First-principles data

AsLaSeSr (R3m), substitutional bismuth impurity at the selenium site (Bi_Se), 1 in 7; HSE06; theoretical HOMO-LUMO gap 0.000 eV; maximum local spin moment 0.267 μB
Al6AsNP4 (Pm), substitutional silicon impurity at the phosphorus site (Si_P) (site 4 of 4), 1 in 8; PBEsol; theoretical HOMO-LUMO gap 0.000 eV
Al2As5B2Ga (R3m); PBEsol; theoretical HOMO-LUMO gap 0.199 eV
AsHRb2Zn (P21/m), neutral hydrogen vacancy (V_H), 30-atom cell; r2SCAN+D4; theoretical HOMO-LUMO gap 0.628 eV
In3AlAs2Sb2 (Fmm2); MS-B86bl (remark: doubtful: the k-points may have missed a band edge, or a crossing of bands); theoretical HOMO-LUMO gap 0.062 eV
CaMgAsO4F (C2/c), P substituting for O (3-fold site), 12.5% P; GW (G0W0 from r2SCAN); theoretical HOMO-LUMO gap 2.424 eV
AsIn4N2P (Pmm2), substitutional silicon impurity at the phosphorus site (Si_P), 1 in 4; N12; theoretical HOMO-LUMO gap 0.000 eV
HfSe3 (hafnium triselenide) (P21/m), substitutional silicon impurity at the selenium site (Si_Se) (site 1 of 3), 8.33% Si; optB86b-vdW; theoretical HOMO-LUMO gap 0.000 eV
bridgmanite (magnesium metasilicate) (Pnma), substitutional arsenic impurity at the oxygen site (As_O) (4-fold site), 1 in 24; DD-PBE0; theoretical HOMO-LUMO gap 3.275 eV; net spin magnetization integrated over the cell 1 μB; maximum local spin moment 0.399 μB
alpha-aluminum trifluoride (R-3c), substitutional oxygen impurity at the fluorine site (O_F), 1 in 24; GW (G0W0 from r2SCAN); theoretical HOMO-LUMO gap 6.503 eV
Al2Ge4Sr3 (C2/m), substitutional mercury impurity at the aluminum site (Hg_Al), 1 in 6; optB88-vdW; theoretical HOMO-LUMO gap 0.000 eV
Ge3Si2Sn (Pmm2), neutral germanium antisite on the tin site (Ge_Sn) (site 1 of 2), 24-atom cell; r2SCAN+SOC; theoretical HOMO-LUMO gap 0.141 eV